First-principles data

At the LDA level, the (11-20) face of Y₂Ni₂SiTe (R3m) (film 6.4 angstroms in thickness) shows a mean nearest-neighbour distance of 2.465 Å, a film thickness (nucleus to nucleus) of 4.765 Å and a shortest interatomic contact of 2.336 Å.